[GGA-PBEsol] Au2Cu2InBi (I4mm, tetragonal): energy of formation = -0.1 eV per atom